Calculated properties

| Formula | Space group | Theory | Result |
|---|---|---|---|
| B-V2O5 | C2/c | r2SCAN meta-GGA | rms displacement of V along the a axis at 298 K 0.065 Å; rms displacement u_rms of V along [010] at T = 298 K 0.063 Å; rms thermal displacement of V atoms parallel to c at 298 K 0.062 Å; rms displacement of O along the a axis at 298 K 0.074 Å; rms displacement u_rms of O along [010] at T = 298 K 0.078 Å; rms thermal displacement of O atoms parallel to c at 298 K 0.081 Å |
| perovskite CrO3Pr | - | r²SCAN+U | rms displacement of Pr along the a axis at 298 K 0.068 Å; rms displacement u_rms of Pr along [010] at T = 298 K 0.063 Å; rms thermal displacement of Pr atoms parallel to c at 298 K 0.065 Å; rms displacement of Cr along the a axis at 298 K 0.053 Å; rms displacement u_rms of Cr along [010] at T = 298 K 0.052 Å; rms thermal displacement of Cr atoms parallel to c at 298 K 0.052 Å |